Calculated properties

r2SCAN+rVV10 predicts that Fe-doped wurtzite AlN with Fe on 25% of cation sites (stress-free, one quasi-random Al36Fe12N48 cell) (remark: the gap is narrow, which makes responses unsure; an electronic state is unsure) has a static k value perpendicular to the c-axis at fixed strain of 9.32 and a static dielectric constant along c at fixed strain of 11.13. r2SCAN meta-GGA predicts that an O atom (bonded to 3 Ga; 2.82 Å from the defect) at an O vacancy holding one H (charge -1; as H on metal; the missing O was bonded to 1 In and 2 Ga; nearest metals Ga at 1.3 Å, Ga at 2.0 Å, In at 2.2 Å, Ga at 3.5 Å and Ga at 3.6 Å) in non-crystalline In-Ga oxide of metal composition In:Ga = 1:5 (remark: such values missed their lab check; a learned potential made the glass; metals trap two of the electrons, and in HSE06 such forms are almost never as stable as charge +1) has a ¹⁷O quadrupolar coupling constant C_Q of 7.05 MHz and a ηQ of 0.33.